First-principles data

* amorphous SiO2 with 4.1 OH per nm², band of the symmetric Si-O stretch of O bonded to two Si (mixed with the motion of the slab's own bonds; rock of CH2 bonded to C and Si; one mode per cell) at the reacting site before the step O-H* + O-Si(nPr)Cl2* → (O)2Si(nPr)Cl* + HCl (earlier: Si(nPr)Cl3 binds at O-H and loses Cl as HCl), 1.5 nm² cell: rev-vdW-DF2 (remark: one small patch, and a learned potential made the glass) average length of the bonds undergoing the stretching vibration 1.644 Å
* zinc blende gallium arsenide (space group F-43m), Co interstitial (Co_i), charge state +1, 2 unpaired electrons, free-carrier scattering neglected, defect concentration 1 × 10²⁰ cm⁻³: r2SCAN + T-matrix and Boltzmann transport (remark: this method missed its lab check on dopants that give free carriers; the defect's scattering is probably a little low; leaves out scattering by the defect's spin or reorientation) avg. phonon-defect relaxation rate 1/τ_def (f = 0.5 THz) 0.014 ns⁻¹, avg. phonon-defect relaxation rate 1/τ_def (f = 1 THz) 0.32 ns⁻¹, avg. phonon-defect relaxation rate 1/τ_def (f = 1.5 THz) 3.0 ns⁻¹, avg. phonon-defect relaxation rate 1/τ_def (f = 2 THz) 24 ns⁻¹, avg. phonon-defect relaxation rate 1/τ_def (f = 3 THz) 33 ns⁻¹, avg. phonon-defect relaxation rate 1/τ_def (f = 4 THz) 5.6 ns⁻¹